DFT results

Crystal	Symmetry	System	Method	Result	experimental value
cubic Cs$_{3}$AlF$_{6}$	-	uniaxial strain ε = +1% along [111]	r2SCAN	lowest q = 0 optical phonon frequency ν$_{opt}$ (minus sign if imaginary) -34.73 1/cm; mean electronic dielectric constant ε$_{∞}$ 2.207; directionally averaged long-wavelength refractive index 1.486; optical anisotropy Δn (n$_{e}$ − n$_{o}$) -0.001	-
ordered Ga$_{0.25}$Al$_{0.75}$N	Pmm2, orthorhombic	-	r2SCAN	lowest q = 0 optical phonon frequency ν$_{opt}$ (minus sign if imaginary) 198.8 1/cm	-
ordered Sn$_{0.25}$Si$_{0.75}$	P3m1, trigonal	at 3 gigapascals	PET-OMat-S (machine-learned potential)	lowest q = 0 optical phonon frequency ν$_{opt}$ (minus sign if imaginary) 62.89 1/cm	-
GaAl$_{4}$P$_{4}$As	R3m, rhombohedral	-	SevenNet-0 (machine-learned potential)	lowest q = 0 optical phonon frequency ν$_{opt}$ (minus sign if imaginary) 52.91 1/cm	-
LiBeAs	P4/nmm, tetragonal	+2% axial strain along [100] at fixed cross-section	LDA	lowest q = 0 optical phonon frequency ν$_{opt}$ (minus sign if imaginary) 113.6 1/cm	-
Ta$_{2}$NbVO$_{10}$	Amm2, orthorhombic	-	PET-MAD-S 1.6 (machine-learned potential)	lowest q = 0 optical phonon frequency ν$_{opt}$ (minus sign if imaginary) -166.7 1/cm	-
KAuO$_{2}$	P$\bar{3}$m1, trigonal	-	MACE-MPA-0 (machine-learned potential)	lowest q = 0 optical phonon frequency ν$_{opt}$ (minus sign if imaginary) -250.5 1/cm	-
HfWN$_{2}$	P$\bar{6}$, hexagonal	-	PET-OMat-S (machine-learned potential)	lowest q = 0 optical phonon frequency ν$_{opt}$ (minus sign if imaginary) 137.4 1/cm	-
TiZr$_{2}$Se$_{6}$	R$\bar{3}$, rhombohedral	-	LDA	lowest q = 0 optical phonon frequency ν$_{opt}$ (minus sign if imaginary) 71.24 1/cm	-
RuIr$_{2}$Co$_{3}$	P3m1, trigonal	-	MACE-MPA-0 (machine-learned potential)	lowest q = 0 optical phonon frequency ν$_{opt}$ (minus sign if imaginary) 70.84 1/cm	-
ε-CoSi	-	-	AM05	lowest q = 0 optical phonon frequency ν$_{opt}$ (minus sign if imaginary) 212.0 1/cm	-
ScInAl$_{2}$N$_{4}$	I$\bar{4}$, tetragonal	-	PBEsol	lowest q = 0 optical phonon frequency ν$_{opt}$ (minus sign if imaginary) 185.3 1/cm; mean electronic dielectric constant ε$_{∞}$ 6.023; directionally averaged long-wavelength refractive index 2.454; optical anisotropy Δn (n$_{e}$ − n$_{o}$) -0.053	-
Al$_{2}$Cu	P$\bar{3}$m1, trigonal	-	r2SCAN	lowest q = 0 optical phonon frequency ν$_{opt}$ (minus sign if imaginary) 163.8 1/cm	-
Nowotny–Juza LiZnN	-	-	PBEsol+D3	lowest q = 0 optical phonon frequency ν$_{opt}$ (minus sign if imaginary) 362.0 1/cm	-
AgCu3Ni2Sn2	R3m	-	PET-OMat-S (machine-learned potential)	lowest q = 0 optical phonon frequency ν$_{opt}$ (minus sign if imaginary) 36.61 1/cm	-
portlandite CaH$_{2}$O$_{2}$	-	-	PBE+D3(BJ)	lowest q = 0 optical phonon frequency ν$_{opt}$ (minus sign if imaginary) 249.8 1/cm; mean electronic dielectric constant ε$_{∞}$ 2.734; directionally averaged long-wavelength refractive index 1.654	refractive index = 1.575 (portlandite, at 589 nm)